Calculations on a-Hf0.35Ti0.34Sc0.31O1.85 with r2SCAN+rVV10 (remark: a learned potential made the glass) yield a material density of 6.027 g/cm3, an E of 133.653 GPa, a mean cation coordination number of 6.090, an avg. bond length of 2.061 Å and an energy of formation of -3.611 eV per atom.
With r2SCAN+rVV10, we obtain for melt-quenched amorphous Ge19Si22As7Se52 (remark: a learned potential made the glass) an electronic dielectric constant of 7.26 and a relative permittivity εr (static) of 11.0.
Calculations on a H_{i} center in a-O-La-Si (18.2 at.% La and 18.2 at.% Si, balance O) with hybrid DFT (HSE06) (remark: this method missed its lab check; a learned potential made the glass) yield a σ[ε_vert(-1→0) − E_VBM] over sites of 0.18 eV.
With r2SCAN+rVV10, we obtain for a-Te0.54As0.46 (remark: a learned potential made the glass) a material density of 5.35 g/cm3.
With r2SCAN+rVV10, we obtain for a-Se0.5Sb0.2Te0.16Ge0.14 (remark: a learned potential made the glass) a harmonic specific heat at 500 K of 0.260 kJ/(kg K) and a harmonic specific heat at 600 K of 0.261 kJ/(kg K).
With r2SCAN+rVV10, we obtain for amorphous hafnium aluminum silicon oxynitride (Hf0.9Al0.05Si0.05O0.79N0.79) (remark: a learned potential made the glass) a glass-limit thermal conductivity at 300 K from Cahill's formula of 0.93 W m-1 K-1, a high-temperature amorphous limit of thermal conductivity (Cahill–Pohl) of 1.0 W m-1 K-1, a longitudinal acoustic (LA) sound velocity vLA of 4.96 km s⁻¹ and a shear wave velocity of 2.56 km s⁻¹.
Calculations on amorphous Si76Sc24 oxide with DFT (r2SCAN) (remark: a learned potential made the glass) yield a ΔEf of -3.063 eV per atom.
With r2SCAN+rVV10, we obtain for a-As0.35Sb0.31Se0.21Te0.13 (remark: a learned potential made the glass) a material density of 5.35 g/cm3.